Task: estimate the PBEsol on HSE06 geometries result for Al on Sn's site next to Nb on Sn's site in rutile SnO2 [P42/mnm] (charge +1, spin 1/2, about Cs symmetry, nucleus: Sn with 6 O at 2.05 to 2.10 Å, 4.63 Å from the atom with the most spin, mean of 2 alike) (remark: the isotropic part lacks core polarization).
Answer: Fermi contact term of the ¹¹⁹Sn hyperfine interaction 43.6 MHz and anisotropic ¹¹⁹Sn hyperfine coupling constant b (A∥ = a + 2b) -0.39 MHz

Q: What does r2SCAN ΔSCF give for Mg_{Zr}–Cl_{O} in monoclinic ZrO2 (charge -1, on the O site with 3 Zr at 2.05 to 2.16 Å, atom: Zr with 6 O at 2.05 to 2.26 Å and 1 Cl at 2.54 Å, 2.5 Å from the defect) (remark: such values missed their lab check, which had only other elements)?
A: The Zr 3d core-level shift relative to the perfect crystal is -0.17 eV, the initial-state contribution to the Zr 3d core-level shift relative to the perfect crystal is -0.12 eV and the final-state contribution to the Zr 3d core-level shift relative to the perfect crystal is -0.05 eV.

Task: estimate the ωB97M-V/C-PCM//B3LYP-D4 result for the Zn-O cleavage step in wet etching of In, Ga, Zn or Sn oxide (e.g. IGZO or ITO) with aqueous H3PO4 (cluster model Zn(OH)(H2O)2-OSn(OH)3) (with 3 extra explicit water molecules and 1 M etchant, route where the new group first attaches to the metal) (remark: this method missed its lab check; includes the metal's uptake of water; the metal may hold too few waters; forms with a further bridge, which can be much lower, were left out).
Answer: G(reactant complex) − G(separated reactants) at 25 °C -138.5 kJ/mol, Gibbs free energy of the intermediate (bond intact, new non-water ligand on the metal) relative to the separated reactants at 25 °C -144.8 kJ/mol, ΔG‡(TS2) with respect to the separated reactants for Zn–O bond scission at 25 °C -124.2 kJ/mol and ΔGPC relative to isolated reactants (T = 25 °C) -141.9 kJ/mol

Q: What does HSE06 on r2SCAN geometries give for an In atom (bonded to 5 O; 3.50 Å from the defect) at an O vacancy (charge 0; the missing O was bonded to 2 In and 1 Zn; nearest metals In at 1.2 Å, In at 2.1 Å, Zn at 2.2 Å, Zn at 3.1 Å and In at 3.4 Å) in amorphous In-Zn oxide (In:Zn = 5:1) (remark: such values missed their lab check, which had only other elements; a learned potential made the glass)?
A: The C_Q(¹¹⁵In) is -241 MHz.